DFT results

cubic CdMg3Te4 (space group P-43m, no. 215), cadmium-on-tellurium antisite defect (CdTe) / r²SCAN+rVV10 with HSE06 band edges / (2+/+) defect level above the top of the valence band: 1.44 eV / (2+/+) defect level below the bottom of the conduction band: 1.31 eV / (+/0) defect level above the top of the valence band: 1.49 eV / (+/0) defect level below the bottom of the conduction band: 1.27 eV / (0/-) defect level above the top of the valence band: 2.34 eV / (0/-) defect level below the bottom of the conduction band: 0.42 eV
hexagonal Li2O2 (space group P63/mmc), N on O's site / r²SCAN with HSE06 band edges / (+/0) defect level above the top of the valence band: 1.09 eV / (+/0) defect level below the bottom of the conduction band: 3.34 eV / (0/-) defect level above the top of the valence band: 3.13 eV / (0/-) defect level below the bottom of the conduction band: 1.31 eV
monoclinic AsO4P (space group P2_1/m, no. 11), vacancy on the oxygen sublattice (VO), 4f position, fractional coordinates 0.2, 0.56, 0.23 / HSE06 (remark: further charges may be stable; By its imaginary polar vibration the perfect crystal would distort at 0 K, and these numbers are for the undistorted form) / (2+/0) defect level above the top of the valence band: 3.19 eV / (2+/0) defect level below the bottom of the conduction band: 2.94 eV
orthorhombic GeMg2N4Sn (space group Pmn2_1, no. 31), vacancy on the magnesium sublattice (VMg) / r²SCAN with HSE06 band edges / (4+/3+) defect level above the top of the valence band: 0.14 eV / (4+/3+) defect level below the bottom of the conduction band: 2.59 eV / (3+/2+) defect level above the top of the valence band: 0.41 eV / (3+/2+) defect level below the bottom of the conduction band: 2.32 eV / (-/2-) defect level above the top of the valence band: 1.94 eV / (-/2-) defect level below the bottom of the conduction band: 0.79 eV
monoclinic HfO2, sulfur-titanium pair (SO–TiHf) / HSE06 / (4+/2+) defect level above the top of the valence band: 1.87 eV / (4+/2+) defect level below the bottom of the conduction band: 3.81 eV / (2+/0) defect level above the top of the valence band: 2.02 eV / (2+/0) defect level below the bottom of the conduction band: 3.67 eV / (0/-) defect level above the top of the valence band: 3.82 eV / (0/-) defect level below the bottom of the conduction band: 1.87 eV
monoclinic O4WZn2 (space group C2/c, no. 15), dysprosium on the zinc site (DyZn) / r²SCAN with HSE06 band edges (remark: further charges may be stable; 4f levels left out) / (+/-) defect level above the top of the valence band: 1.19 eV / (+/-) defect level below the bottom of the conduction band: 0.68 eV / (-/3-) defect level above the top of the valence band: 1.33 eV / (-/3-) defect level below the bottom of the conduction band: 0.54 eV
tetragonal As2OSr4 (space group I4/mmm, no. 139), strontium self-interstitial (Sr_i) / HSE06 (remark: further charges may be stable) / (2+/+) defect level above the top of the valence band: 1.81 eV / (2+/+) defect level below the bottom of the conduction band: 0.02 eV / (+/0) defect level above the top of the valence band: 1.83 eV / (+/0) defect level below the bottom of the conduction band: 0.00 eV
Zn2MoO4(TeO3) (space group P21), Al on Zn's site, site 2a at 0.02 0 0.26 / HSE06 / (+/0) defect level above the top of the valence band: 4.19 eV / (+/0) defect level below the bottom of the conduction band: 0.61 eV / (0/-) defect level above the top of the valence band: 4.30 eV / (0/-) defect level below the bottom of the conduction band: 0.50 eV
triclinic Ga7InO12 (space group P-1, no. 2), tin on the indium site (SnIn) / r²SCAN with HSE06 band edges / (+/0) defect level above the top of the valence band: 3.90 eV / (+/0) defect level below the bottom of the conduction band: 0.03 eV
rhombohedral B2CaO6Si (space group R-3, no. 148), nitrogen on the oxygen site (NO) / DD-RSH-CAM / (+/0) defect level above the top of the valence band: 2.81 eV / (+/0) defect level below the bottom of the conduction band: 7.45 eV / (0/-) defect level above the top of the valence band: 5.20 eV / (0/-) defect level below the bottom of the conduction band: 5.07 eV
quartz (O2Si) (space group P3_221, no. 154), carbon-fluorine pair (C_O–F_i) / PBE0 (remark: C_O–F_i(-3) can rearrange into a lower defect; C_O–F_i(-3) may not be converged; C_O–F_i can rearrange into a lower defect) / (-/3-) defect level above the top of the valence band: 6.67 eV
Cu2ZrTe3 (space group C2/m), Tb on Cu's site, site 4i at 0.05 0 0.15 / r²SCAN+rVV10 with HSE06 band edges (remark: further charges may be stable; 4f levels left out) / (2+/+) defect level above the top of the valence band: 0.06 eV / (2+/+) defect level below the bottom of the conduction band: 0.24 eV / (+/0) defect level above the top of the valence band: 0.24 eV / (+/0) defect level below the bottom of the conduction band: 0.06 eV
Mg3TeO6 (space group R3), F on O's site, site 9b at 0.05 0.37 0.28 / r²SCAN with HSE06 band edges / (+/0) defect level above the top of the valence band: 3.84 eV / (+/0) defect level below the bottom of the conduction band: 1.20 eV / (0/-) defect level above the top of the valence band: 4.17 eV / (0/-) defect level below the bottom of the conduction band: 0.87 eV
CuNbO3 (space group P21/c), Ho on Cu's site / r²SCAN with HSE06 band edges (remark: further charges may be stable; 4f levels left out) / (2+/+) defect level above the top of the valence band: 1.78 eV / (2+/+) defect level below the bottom of the conduction band: 0.04 eV / (+/0) defect level below the bottom of the conduction band: 0.01 eV
orthorhombic CdCl3Rb (space group Pnma, no. 62), sulfur on the chlorine site (SCl), Wyckoff position 4c at (0.47, 0.25, 0.1) / DD-RSH-CAM (remark: further charges may be stable) / (3+/+) defect level above the top of the valence band: 1.94 eV / (3+/+) defect level below the bottom of the conduction band: 5.12 eV / (+/0) defect level above the top of the valence band: 3.08 eV / (+/0) defect level below the bottom of the conduction band: 3.97 eV / (0/-) defect level above the top of the valence band: 3.22 eV / (0/-) defect level below the bottom of the conduction band: 3.83 eV
NaAu(IO3)4 (space group P1), Au vacancy / HSE06 (remark: further charges may be stable) / (3+/+) defect level above the top of the valence band: 0.47 eV / (3+/+) defect level below the bottom of the conduction band: 3.13 eV / (+/-) defect level above the top of the valence band: 2.35 eV / (+/-) defect level below the bottom of the conduction band: 1.24 eV / (-/3-) defect level above the top of the valence band: 2.52 eV / (-/3-) defect level below the bottom of the conduction band: 1.07 eV
tetragonal AlGaS4Sr (space group P4/nbm, no. 125), vacancy on the gallium sublattice (VGa) / r²SCAN with HSE06 band edges (remark: further charges may be stable) / (3+/+) defect level above the top of the valence band: 0.49 eV / (3+/+) defect level below the bottom of the conduction band: 3.25 eV / (+/-) defect level above the top of the valence band: 1.76 eV / (+/-) defect level below the bottom of the conduction band: 1.98 eV / (2-/3-) defect level above the top of the valence band: 2.63 eV / (2-/3-) defect level below the bottom of the conduction band: 1.11 eV
orthorhombic Bi2GeO5 (space group Cmc2_1, no. 36), germanium self-interstitial (Ge_i) / HSE06 (remark: further charges may be stable) / (4+/3+) defect level above the top of the valence band: 2.41 eV / (4+/3+) defect level below the bottom of the conduction band: 1.38 eV / (3+/0) defect level above the top of the valence band: 2.68 eV / (3+/0) defect level below the bottom of the conduction band: 1.11 eV
tetragonal AlCuSe4Zn2 (space group I-42m, no. 121), vacancy on the selenium sublattice (VSe) / DD-RSH-CAM / (2+/0) defect level above the top of the valence band: 1.33 eV / (2+/0) defect level below the bottom of the conduction band: 1.66 eV / (0/-) defect level above the top of the valence band: 2.42 eV / (0/-) defect level below the bottom of the conduction band: 0.57 eV / (-/2-) defect level above the top of the valence band: 2.80 eV / (-/2-) defect level below the bottom of the conduction band: 0.19 eV
rhombohedral CdHgO2 (space group R-3m, no. 166), fluorine on the oxygen site (FO) / r²SCAN with HSE06 band edges (remark: further charges may be stable) / (+/0) defect level above the top of the valence band: 1.63 eV / (+/0) defect level below the bottom of the conduction band: 0.29 eV
tetragonal O4Pb3 (space group P4_2/mbc, no. 135), interstitial hydrogen atom (H_i) / HSE06 / (+/-) defect level above the top of the valence band: 1.72 eV / (+/-) defect level below the bottom of the conduction band: 0.38 eV
defect chalcopyrite HgAl2Se4 (space group I-4), Se on Al's site, site 2b at 0 0 0.5 / r²SCAN with HSE06 band edges (remark: further charges may be stable) / (+/0) defect level above the top of the valence band: 1.23 eV / (+/0) defect level below the bottom of the conduction band: 1.18 eV / (0/-) defect level above the top of the valence band: 1.62 eV / (0/-) defect level below the bottom of the conduction band: 0.79 eV
monoclinic Al2As4Ba2Ca (space group C2/m, no. 12), lanthanum on the barium site (LaBa) / r²SCAN+rVV10 with HSE06 band edges / (+/0) defect level above the top of the valence band: 0.82 eV / (+/0) defect level below the bottom of the conduction band: 0.02 eV
Zr2N2Se (space group P63/mmc), Al on Zr's site / DD-RSH-CAM / (0/-) defect level above the top of the valence band: 0.01 eV / (0/-) defect level below the bottom of the conduction band: 1.19 eV